Simulation summary

one boron atom introduced into the amorphous W$_2$N structure, in one cell, at the highest saddle of the easiest endless path, with nearby atoms W 2.03, W 2.11, N 2.31, W 2.41, W 2.53 Å away / r2SCAN (remark: a learned potential made the glass; no mode is imaginary here, as the unstable one also moves the host) / vibrational frequency of B in the fixed host (lowest of three modes): 216 cm⁻¹ / vibrational frequency of B in the fixed host (middle of three modes): 345 cm⁻¹ / vibrational frequency of B in the fixed host (highest of three modes): 865 cm⁻¹